When PtAlGe (F-43m) is calculated with r2SCAN, the formation energy is -0.69 eV per atom.
We ran r2SCAN+rVV10 on monoclinic HfSbSe4 (C2/m, No. 12) and found that its formation energy is -0.85 eV per atom.
We ran r2SCAN on tetragonal PdY2 (I4/mmm, No. 139) and found that its formation energy is -0.56 eV per atom.
When tetragonal Ir4TiLa2P3 (P-4m2, No. 115) is calculated with r2SCAN, the formation energy is -1.10 eV per atom.
When tetragonal NiKPS4 (P42/mnm, No. 136) is calculated with r2SCAN+rVV10, the formation energy is -0.71 eV per atom.
We ran r2SCAN on rhombohedral Cr3Cu3Te8 (R-3m, No. 166) and found that its formation energy is -0.28 eV per atom.
We ran r2SCAN on Mg2Hg2IO6 (C2/m) and found that its formation energy is -1.26 eV per atom.
We ran r2SCAN+rVV10 on monoclinic C17H15N2O2 (Cc, No. 9) and found that its formation energy is -0.04 eV per atom.